Formula; Symmetry; Case; Functional; Remark; Result
Ca1 Ga5 Sc4 (110) surface; #123; 4.8-Å-thick slab; PBEsol; -; near-Fermi-level density of states (DOS, window half-width ≈ 0.2 eV) 0.668 states/eV per atom
Al3 Cu2 Ni1 Zr3 (10-10) surface; #189; 11.2-Å-thick slab; r2SCAN; -; near-Fermi-level density of states (DOS, window half-width ≈ 0.2 eV) 0.578 states/eV per atom
SrPdSi3; I4mm; (100) surface, 8.5 Å film; r2SCAN; doubtful; near-Fermi-level density of states (DOS, window half-width ≈ 0.2 eV) 0.337 states/eV per atom
MoVC2; P-3m1; -; r2SCAN-L; -; "near-Fermi-level density of states (DOS, window half-width ≈ 0.2 eV) 0.821 states/eV per atom; average band velocity magnitude at EF 2.807 10⁵ m/s"
Mo1 Si1 V1; -; (10-10)-oriented slab, approximately 12 Å thick, indexed in the ordered unit cell, with Nb on the outermost V sites; HSE12; -; near-Fermi-level density of states (DOS, window half-width ≈ 0.2 eV) 0.457 states/eV per atom
As2 La1 Pt2 Sr1; #164; -; AM05; -; near-Fermi-level density of states (DOS, window half-width ≈ 0.2 eV) 0.333 states/eV per atom
Co1 Ir2 Ni1; -; (100)-oriented slab, ~7 Å thick, outermost Co replaced by Ru; r2SCAN; -; "near-Fermi-level density of states (DOS, window half-width ≈ 0.2 eV) 1.071 states/eV per atom; spin polarization near the Fermi level -18.39 %; largest atomic spin magnetic moment 1.918 Bohr magnetons"
Cs4PtO4; C2/m; -; PBEsol; -; "near-Fermi-level density of states (DOS, window half-width ≈ 0.2 eV) 1.204 states/eV per atom; G_VRH 12.98 GPa; polycrystalline Young's modulus (Hill) 33.62 GPa; ν_VRH 0.295; isotropic aggregate VP 2.679 km s⁻¹; polycrystalline transverse sound velocity 1.445 km s⁻¹"
Co3 Fe2 Pd3; #156; -; PBEsol; -; "near-Fermi-level density of states (DOS, window half-width ≈ 0.2 eV) 1.000 states/eV per atom; spin polarization near the Fermi level -63.20 %; largest atomic spin magnetic moment 2.792 Bohr magnetons"
Ge1 Ir1 La1 N1; -; (100)-oriented slab, approximately 10 Å thick, indexed in the ordered unit cell, with Ru on the outermost Ir sites; PBEsol; -; near-Fermi-level density of states (DOS, window half-width ≈ 0.2 eV) 0.484 states/eV per atom
Au2 Ba2 Sn1 (010) surface; #71; 12.8-Å-thick slab; BEEF-vdW; -; near-Fermi-level density of states (DOS, window half-width ≈ 0.2 eV) 0.391 states/eV per atom
Se6 Sn2 V1; #162; -; r2SCAN+D3(BJ); doubtful: the cells may differ in a second way, such as a distortion that only some of them made, so their differences needn't come from the stated change; near-Fermi-level density of states (DOS, window half-width ≈ 0.2 eV) 0.386 states/eV per atom
Mo1 Nb2 Ti1; #216; -; HSE06; -; "near-Fermi-level density of states (DOS, window half-width ≈ 0.2 eV) 1.203 states/eV per atom; average band velocity magnitude at EF 5.465 10⁵ m/s"
Cr1 N3 Zr2 (001) surface; #71; 9.3-Å-thick slab; r2SCAN; -; "near-Fermi-level density of states (DOS, window half-width ≈ 0.2 eV) 0.283 states/eV per atom; spin polarization near the Fermi level 25.11 %; largest atomic spin magnetic moment 2.577 Bohr magnetons"
Cu1 In1 Sc1 (10-10) surface; #189; 19.0-Å-thick slab; PBEsol; doubtful; near-Fermi-level density of states (DOS, window half-width ≈ 0.2 eV) 0.519 states/eV per atom
Al4 Cu1 Ni2 (010) surface; #38; 6.9-Å-thick slab; HSE06; -; near-Fermi-level density of states (DOS, window half-width ≈ 0.2 eV) 0.348 states/eV per atom
Ir1 Rh1 Si2 Zn4; -; (11-20)-oriented slab, ~8 Å thick, outermost Ir replaced by Ru; vdW-DF-C09; -; near-Fermi-level density of states (DOS, window half-width ≈ 0.2 eV) 0.490 states/eV per atom
Mg2Rh; Cmcm; (110) surface, 12.4 Å film; LDA; -; near-Fermi-level density of states (DOS, window half-width ≈ 0.2 eV) 0.410 states/eV per atom
Hf2 Zn3 (001) surface; #63; 6.3-Å-thick slab; LDA; -; near-Fermi-level density of states (DOS, window half-width ≈ 0.2 eV) 1.047 states/eV per atom
Ca1 Ge2; -; (11-20)-oriented slab, thickness: approx. 10 Å; AM05; -; near-Fermi-level density of states (DOS, window half-width ≈ 0.2 eV) 0.547 states/eV per atom
SrPtSb; P-6m2; (11-20) surface, 11.3 Å film; r2SCAN; -; near-Fermi-level density of states (DOS, window half-width ≈ 0.2 eV) 0.443 states/eV per atom
Pt2 Te1 (10-11) surface; #194; 12.6-Å-thick slab; HSE06; -; near-Fermi-level density of states (DOS, window half-width ≈ 0.2 eV) 0.342 states/eV per atom
Pt2 Si3; #194; -; PBEsol; -; near-Fermi-level density of states (DOS, window half-width ≈ 0.2 eV) 0.290 states/eV per atom
C1 Mo1 Nb1 Ru1 (11-20) surface; #187; 7.5-Å-thick slab; r2SCAN; -; near-Fermi-level density of states (DOS, window half-width ≈ 0.2 eV) 0.670 states/eV per atom
Hf5 Se4 (110) surface; #87; 7.3-Å-thick slab; PBEsol; doubtful; near-Fermi-level density of states (DOS, window half-width ≈ 0.2 eV) 0.321 states/eV per atom
Ga2 O1 Sc4; -; (100)-oriented slab, roughly 8 angstroms thick, using the ordered phase's crystallographic axes; optB88-vdW; -; near-Fermi-level density of states (DOS, window half-width ≈ 0.2 eV) 0.811 states/eV per atom
Hf4 Se1; #122; -; BEEF-vdW; -; near-Fermi-level density of states (DOS, window half-width ≈ 0.2 eV) 0.352 states/eV per atom
Ca2 Cu1 La1; #99; -; HSE06; -; "near-Fermi-level density of states (DOS, window half-width ≈ 0.2 eV) 0.994 states/eV per atom; average band velocity magnitude at EF 2.917 10⁵ m/s"
B1 Co6 Sn2 (111) surface; #225; 4.3-Å-thick slab; r2SCAN; doubtful; "near-Fermi-level density of states (DOS, window half-width ≈ 0.2 eV) 0.510 states/eV per atom; spin polarization near the Fermi level -12.49 %; largest atomic spin magnetic moment 1.649 Bohr magnetons"
Fe1 Zn2 (001) surface; #63; 6.3-Å-thick slab; r2SCAN; -; "near-Fermi-level density of states (DOS, window half-width ≈ 0.2 eV) 0.560 states/eV per atom; largest atomic spin magnetic moment 2.991 Bohr magnetons"
YAgSn; P63mc; (10-10) surface, 4.0 Å film; HSE06; -; near-Fermi-level density of states (DOS, window half-width ≈ 0.2 eV) 0.376 states/eV per atom
C5 Ta4 Ti1 (010) surface; #71; 6.6-Å-thick slab; PBEsol; doubtful; near-Fermi-level density of states (DOS, window half-width ≈ 0.2 eV) 0.363 states/eV per atom